Simulation summary

DFT-HSE06 run on In2ScAlAs4 (R3m) finished: calculated smallest direct gap = 1.471 eV, hole mass (harmonic mean over directions) = 0.299 m_e
DFT-HSE06 run on TiAuIn (F-43m) finished: calculated smallest direct gap = 1.161 eV
DFT-HSE06 run on CsAlTe2 (C2/c) finished: calculated smallest direct gap = 3.091 eV
HSE06+D3(BJ) run on HfSSe (P3m1) finished: calculated smallest direct gap = 1.364 eV